Simulation summary

| Crystal | Space group | experiment | Theory | Remark | Result |
|---|---|---|---|---|---|
| NaBaFe2F9 | P2_1/c, #14 | - | DFT-HSE06 | - | electronic dielectric constant 2.36; refractive index (RI) 1.54; birefringence δ 0.015; normal-incidence reflectance below the band gap 0.045; electronic polarizability volume 13.0 Å³ per formula unit |
| Ba4CoTi2O10 | Cmce | - | DFT-HSE06 | - | electronic dielectric constant 4.41; refractive index (RI) 2.10; birefringence δ 0.083; normal-incidence reflectance below the band gap 0.126; electronic polarizability volume 31.5 Å³ per formula unit |
| monoclinic CsSnCl3 | P21/c | - | r2SCAN and r2SCAN+rVV10 | - | electronic dielectric constant 3.34; ionic permittivity 4.66; refractive index (RI) 1.83; birefringence δ 0.179; normal-incidence reflectance below the band gap 0.086; electronic polarizability volume 17.3 Å³ per formula unit |
| RbAuCl4 (rubidium tetrachloroaurate) | C2/c, #15 | refractive index 1.902 (at 589 nm, greatest principal value) | DFT-HSE06 | - | electronic dielectric constant 3.21; refractive index (RI) 1.79; birefringence δ 0.136; normal-incidence reflectance below the band gap 0.080; electronic polarizability volume 17.1 Å³ per formula unit |
| Y3VO5(OH)3 | P2_1/m, #11 | - | DFT-HSE06 | - | electronic dielectric constant 3.59; refractive index (RI) 1.90; birefringence δ 0.027; normal-incidence reflectance below the band gap 0.096; electronic polarizability volume 18.0 Å³ per formula unit |
| AgAuSe | Cmcm, #63 | - | DFT-r2SCAN | - | electronic dielectric constant 9.00; ionic permittivity 2.05; refractive index (RI) 3.00; birefringence δ 0.095; normal-incidence reflectance below the band gap 0.250; electronic polarizability volume 12.4 Å³ per formula unit |
| FeVSbO6 | P42nm | - | r2SCAN+U and HSE06 | - | electronic dielectric constant 5.46; ionic permittivity 29.1; refractive index (RI) 2.34; birefringence δ 0.119; normal-incidence reflectance below the band gap 0.160; electronic polarizability volume 13.7 Å³ per formula unit |
| InAlCrF6 | C2 | - | DFT-HSE06 | - | electronic dielectric constant 2.36; refractive index (RI) 1.54; birefringence δ 0.012; normal-incidence reflectance below the band gap 0.045; electronic polarizability volume 10.8 Å³ per formula unit |
| c-Zr3N4 | I-43d | Zr3N4 (phase not stated): refractive index 3.2 | DFT-HSE06 | - | electronic dielectric constant 10.2; refractive index (RI) 3.19; birefringence δ 0.000; normal-incidence reflectance below the band gap 0.273; electronic polarizability volume 14.0 Å³ per formula unit |
| CsAuF4 (cesium tetrafluoroaurate) | Immm, #71 | - | DFT-r2SCAN | - | electronic dielectric constant 2.51; ionic permittivity 2.70; refractive index (RI) 1.58; birefringence δ 0.169; normal-incidence reflectance below the band gap 0.051; electronic polarizability volume 9.05 Å³ per formula unit |
| V2MoO8 | Cm, #8 | - | r2SCAN and r2SCAN+rVV10 | has imaginary modes | electronic dielectric constant 5.73; refractive index (RI) 2.39; birefringence δ 0.625; normal-incidence reflectance below the band gap 0.169; electronic polarizability volume 20.8 Å³ per formula unit; highest infrared-active longitudinal optical mode frequency 1083 cm-1 |
| Ca8N4S | F-43m, #216 | - | DFT-HSE06 | - | electronic dielectric constant 6.93; refractive index (RI) 2.63; birefringence δ 0.000; normal-incidence reflectance below the band gap 0.202; electronic polarizability volume 46.3 Å³ per formula unit |
| BaCaTi2N4 | P4mm | - | DFT-r2SCAN | - | electronic dielectric constant 7.64; ionic permittivity 44.2; refractive index (RI) 2.76; birefringence δ 0.195; normal-incidence reflectance below the band gap 0.220; electronic polarizability volume 19.4 Å³ per formula unit |
| α-magnesium pyrophosphate | - | refractive index 1.604 (monoclinic, at 589 nm, anisotropic crystal) | DFT-r2SCAN | - | electronic dielectric constant 2.59; ionic permittivity 3.94; refractive index (RI) 1.61; birefringence δ 0.018; normal-incidence reflectance below the band gap 0.055; electronic polarizability volume 9.91 Å³ per formula unit |
| TlFeF3 | Cmmm, #65 | - | DFT-HSE06 | - | electronic dielectric constant 3.13; refractive index (RI) 1.77; birefringence δ 0.022; normal-incidence reflectance below the band gap 0.077; electronic polarizability volume 7.24 Å³ per formula unit |
| ilmenite-type magnesium metastannate | R-3, #148 | - | DFT-HSE06 | - | electronic dielectric constant 3.45; refractive index (RI) 1.86; birefringence δ 0.085; normal-incidence reflectance below the band gap 0.090; electronic polarizability volume 6.06 Å³ per formula unit |